Simulation summary

Au2CuSbSe4 (I-42m), at 1.5 GPa by PBEsol => lowest q = 0 optical phonon frequency ν_opt (minus sign if imaginary) 20.26 cm⁻¹
As3Ga7N2P2 (R3m), -0.75% biaxial strain in the (0001) plane by PBEsol => lowest q = 0 optical phonon frequency ν_opt (minus sign if imaginary) 37.41 cm⁻¹
F5V (P4/n), at 3 GPa by r²SCAN+D3(BJ) => lowest q = 0 optical phonon frequency ν_opt (minus sign if imaginary) 96.91 cm⁻¹
Lu2STe (R3m) by BEEF-vdW => lowest q = 0 optical phonon frequency ν_opt (minus sign if imaginary) 94.47 cm⁻¹
chalcopyrite N2SiZn, +2% biaxial strain in the (110) plane by HSE06 => lowest q = 0 optical phonon frequency ν_opt (minus sign if imaginary) 178.5 cm⁻¹
GaRuZn (Pmmm), on the lattice of MgRuGa by SOGGA => lowest q = 0 optical phonon frequency ν_opt (minus sign if imaginary) 101.6 cm⁻¹
InGa5P6 (R3) by r2SCAN => lowest q = 0 optical phonon frequency ν_opt (minus sign if imaginary) 74.09 cm⁻¹
AlAs4Ga2In (Pmm2), +0.8% biaxial strain in the (001) plane by HSE06 => lowest q = 0 optical phonon frequency ν_opt (minus sign if imaginary) 58.69 cm⁻¹